First-principles data

Sc3Ag4Al4 [Immm, #71], (001)-oriented surface | DFT-LDA | specific surface energy: 1.63 J m-2
AgAuGa2Te2Se2 [C2, #5], (20-1)-oriented surface | r2SCAN+rVV10 | specific surface energy: 0.57 J m-2
AcTe [Fm-3m, #225], (210)-oriented surface | DFT-LDA | specific surface energy: 0.76 J m-2
SmZn12 [I4/mmm, #139], (112)-oriented surface | r²SCAN | specific surface energy: 1.14 J m-2
Mn2Pt5Ge [Pbam], (110) surface | r²SCAN | specific surface energy: 1.77 J m-2
SrSmAl3O7 [Cmm2, #35], (111)-oriented surface | r²SCAN (remark: may be polar) | specific surface energy: 1.44 J m-2
InAlBi2 [P-4m2, #115], (001)-oriented surface | r2SCAN+rVV10 | specific surface energy: 0.56 J m-2
Nb4GaB [Cmcm], (010) surface | r²SCAN | specific surface energy: 2.15 J m-2
Hf3Cu3N [Fd-3m, #227], (110)-oriented surface | r²SCAN | specific surface energy: 2.13 J m-2
Li2AuSb [F-43m], (111) surface | r2SCAN+rVV10 | specific surface energy: 0.62 J m-2
La2YO3 [C2/m], (10-1) surface | r2SCAN+rVV10 | specific surface energy: 1.09 J m-2
CaCdO2 [R-3m, #166], (10-14)-oriented surface | r2SCAN+rVV10 | specific surface energy: 0.94 J m-2
BaBiO2(NO3) [Cm], (131) surface | r2SCAN+rVV10 | specific surface energy: 0.52 J m-2
ZrNb2Fe9 [P3m1], (10-10) surface | r²SCAN | specific surface energy: 2.47 J m-2
Ca35WN12Te18 [P1, #1], (1-20)-oriented surface | r2SCAN+rVV10 (remark: may be polar) | specific surface energy: 0.74 J m-2
La3PI3 [I4132, #214], (310)-oriented surface | r²SCAN | specific surface energy: 0.43 J m-2